DFT-PBEsol predicts that NiCu3 (Cmmm) has a formation energy of 0.01 eV/atom.
HISS gives PtAg3 (Pm-3m) (+2% uniaxial strain along [001]) a volume of 16.9 Å³/atom.
MACE-MPA-0 (machine-learned potential) gives WRu5N3 (P3m1) (remark: without LO-TO splitting) a highest zone-center phonon of 458 cm-1.
DFT-r2SCAN predicts that cubic boron arsenide (+1.5% uniaxial strain along [001]) has a lowest optical phonon at the zone centre (negative if imaginary) of 688.8 cm⁻¹.
DFT-HSE06 predicts that cubic intermetallic Ir2CuAl (Fm-3m) has a theoretical band gap of 0.00 eV.
r²SCAN+D3(BJ)-ATM predicts that monoclinic MgAl2SeS3 (Cm) has a volume of 22.3 Å³/atom.
DFT-PBEsol gives tetragonal calcium ferrate(VI) (I4_1/a) a lowest optical phonon at the zone centre (negative if imaginary) of 114.0 cm⁻¹.
DFT-PBEsol predicts that tetragonal intermetallic TiNbMoAl5 (P4/mmm) (remark: without LO-TO splitting) has a highest zone-center phonon of 340 cm-1.
vdW-DF predicts that rhombohedral Sc2TeS (R3m) (+2% biaxial strain in the (11-20) plane) has a theoretical band gap of 0.00 eV.
SevenNet-l3i5 (machine-learned potential) gives YSc2GaN (P4/mmm) a volume of 18.7 Å³/atom.
DFT-PBEsol predicts that tetragonal sodium aluminum gallium telluride (Na2AlGaTe4) (I-42m) (remark: doubtful) has a static dielectric constant of 16.7.
PET-MAD-S 1.6 (machine-learned potential) gives cubic intermetallic ScHfMo4 (F-43m) a formation energy of -0.11 eV/atom.
DFT-HSE06 gives orthorhombic KHSe (Ama2) a theoretical band gap of 3.63 eV.
HISS+SOC gives orthorhombic Rh2GeSb (Pmc2_1) a theoretical band gap of 0.00 eV.
SCAN predicts that orthorhombic tungsten molybdenum silicide (WMoSi) (Pmmn) has a volume of 14.7 Å³/atom.
DFT-HSE06 predicts that tetragonal intermetallic HfAuCu (P4/nmm) has a formation energy of -0.31 eV/atom.
PET-OMat-S (machine-learned potential) gives cubic intermetallic BaPt4Al (F-43m) (remark: without LO-TO splitting) a highest zone-center phonon of 193 cm-1.
MS1 predicts that Ag2SnCdCl6 (R3) has a hole mass (harmonic mean over directions) of 1.775 m_e.
MGGAC gives hexagonal niobium vanadium phosphide (NbVP) (P-62m) a density of states within about 0.2 eV of the Fermi level of 0.474 states/eV per atom.
DFT-PBEsol predicts that tetragonal intermetallic Rh5Co (P4/mmm) (at 1.5 GPa) has a volume of 13.0 Å³/atom.
DFT (LDA) gives monoclinic ZrSeTe (C2/m) (+1.6% uniaxial strain along [100], other dimensions held) a density of states within about 0.2 eV of the Fermi level of 0.169 states/eV per atom.
DFT-HSE06 predicts that Ru3PtAl4 (Pmmm) (on the lattice of Ru3NiAl4) has a density of states within about 0.2 eV of the Fermi level of 0.236 states/eV per atom.
DFT-HSE06 predicts that tetragonal gold cadmium tin telluride (Au2CdSnTe4) (I-42m) has a density of states within about 0.2 eV of the Fermi level of 0.020 states/eV per atom.
DFT-HSE06 gives rhombohedral Cd3Mg2STe4 (R3m) a theoretical smallest direct gap of 1.331 eV.
r²SCAN+rVV10 gives rhombohedral Pb3Zn2S2Se3 (R3m) a volume of 23.9 Å³/atom.
DFT (LDA) predicts that orthorhombic Si2Ge3 (Imma) has a theoretical smallest direct gap of 0.402 eV.
vdW-DF-C09 predicts that L12 Pt3Ni (Pm-3m) (+4.5% shear strain between [110] and [001]) (remark: doubtful) has an energy relative to the unstrained cell of 10.42 meV/atom.
DFT-PBEsol gives rhombohedral Sr4N2HCl (R-3m) (remark: doubtful) a hole mass (harmonic mean over directions) of 2.873 m_e.
DFT-HSE06 gives rhombohedral intermetallic WAg5 (R32) a volume of 17.0 Å³/atom.
DFT (LDA) predicts that tetragonal intermetallic CaCoSn (P4/nmm) has a volume of 20.7 Å³/atom.
PET-OMat-S (machine-learned potential) gives Mg5SSe4 (Immm) (remark: without LO-TO splitting) a highest zone-center phonon of 306 cm-1.
DFT-PBEsol gives tetragonal intermetallic Hf3ZrSn2 (P-4m2) (-0.5% biaxial strain in the (001) plane) a density of states within about 0.2 eV of the Fermi level of 0.663 states/eV per atom, an energy relative to the unstrained cell of 0.614 meV/atom and a mean in-plane stress, positive in tension of -0.793 GPa.